Q: What does r2SCAN+rVV10 give for CdSe (space group P3_221)?
A: The r2SCAN-BTE phonon thermal conductivity at 300 K, maximised over all directions is 0.79 W/m-K.

Q: What does r2SCAN+rVV10 give for ordered Mg0.8Zn0.2Se (space group Cmc2_1) (temperature: 300)?
A: The r2SCAN-BTE phonon thermal conductivity at 300 K, maximised over all directions is 13.00 W/m-K, the average LTC at 300 K excluding isotope scattering, from r2SCAN Boltzmann transport calculations is 11.88 W/m-K, the τ_4ph⁻¹/τ_tot⁻¹ for heat-carrying modes (r2SCAN-BTE, T = 300 K) is 15.2 %, the Λ_50 at 300 K (phonon BTE, r2SCAN) is 105.2 nm, the phononic thermal conductivity κ_ph parallel to the crystallographic a axis at 300 K from the BTE at the r2SCAN level is 9.86 W/m-K and the r2SCAN lattice thermal conductivity κ_L in the b direction at 300 K from the phonon Boltzmann equation is 11.07 W/m-K.

Q: What does r2SCAN give for Sc2(CN2)3 (space group R-3c)?
A: The r2SCAN-BTE phonon thermal conductivity at 300 K, maximised over all directions is 6.43 W/m-K.

Task: estimate the r2SCAN+rVV10 result for tetradymite-type Sb2Te2Se.
Answer: r2SCAN-BTE phonon thermal conductivity at 300 K, maximised over all directions 2.54 W/m-K

Task: estimate the r2SCAN result for CuBeGaSe3 (space group C2221) (temperature: 300).
Answer: r2SCAN-BTE phonon thermal conductivity at 300 K, maximised over all directions 10.61 W/m-K, average LTC at 300 K excluding isotope scattering, from r2SCAN Boltzmann transport calculations 10.16 W/m-K, τ_4ph⁻¹/τ_tot⁻¹ for heat-carrying modes (r2SCAN-BTE, T = 300 K) 9.9 %, Λ_50 at 300 K (phonon BTE, r2SCAN) 246.0 nm, phononic thermal conductivity κ_ph parallel to the crystallographic a axis at 300 K from the BTE at the r2SCAN level 9.07 W/m-K and r2SCAN lattice thermal conductivity κ_L in the b direction at 300 K from the phonon Boltzmann equation 10.31 W/m-K

Task: estimate the r2SCAN+rVV10 result for chalcopyrite AlLiTe2.
Answer: r2SCAN-BTE phonon thermal conductivity at 300 K, maximised over all directions 7.55 W/m-K

Task: estimate the r2SCAN result for wurtzite-derived Mg2PN3.
Answer: r2SCAN-BTE phonon thermal conductivity at 300 K, maximised over all directions 30.62 W/m-K and r2SCAN isotope effect P = (κ_pure − κ_nat)/κ_nat on the lattice thermal conductivity at 300 K 2.5 %

Task: estimate the r2SCAN+rVV10 result for MgTe (space group F-43m) (temperature: 300).
Answer: r2SCAN-BTE phonon thermal conductivity at 300 K, maximised over all directions 15.23 W/m-K, average LTC at 300 K excluding isotope scattering, from r2SCAN Boltzmann transport calculations 15.98 W/m-K, τ_4ph⁻¹/τ_tot⁻¹ for heat-carrying modes (r2SCAN-BTE, T = 300 K) 18.4 %, Λ_50 at 300 K (phonon BTE, r2SCAN) 121.6 nm, phononic thermal conductivity κ_ph parallel to the crystallographic a axis at 300 K from the BTE at the r2SCAN level 15.23 W/m-K and r2SCAN lattice thermal conductivity κ_L in the b direction at 300 K from the phonon Boltzmann equation 15.23 W/m-K